Simulation summary

NiCl₂/Al(CH₃)₃ thermal ALD process for Ni on Ni(111), doses: 10 Pa for 2 s then 100 Pa for 10 s, with 5 s purges | a mean-field microkinetic model on optB88-vdW//rev-vdW-DF2 (worse than guessing on published processes) (remark: this model missed its lab check; growth may be false or begin too cold, as the functionals may put it too far downhill; saturation is unsure, as dense layers rebuild the surface; no growth of Ni, with solid C favoured; not yet steady) | net Ni deposition per ALD cycle at 300 °C: 0.014 atoms/nm²
Ni(CH₂CHCH₂)₂/Si₂H₆ thermal ALD of NiSi on Ni/Si-terminated NiSi(010), cell axes ordered b < a < c, doses: 10 Pa for 2 s then 100 Pa for 10 s, with 5 s purges | a mean-field microkinetic model on rev-vdW-DF2 (worse than guessing on published processes) (remark: this model missed its lab check; growth from the precursor alone may be false; the precursor already loosens a ligand as it lands; the model has no sink for the precursor's carbon, so any that stays limits growth; saturation is unsure, as dense layers rebuild the surface; by-products leave only because the model's crowding weakens their binding; unlimited, CVD-like growth from an endless supply of gas, off the film's composition, with solid C favoured; the precursor alone deposits more if its residues can form a compound) | net Ni deposition per ALD cycle at 200 °C: 6.3 atoms/nm² | net Si deposition per ALD cycle at 200 °C: 12 atoms/nm²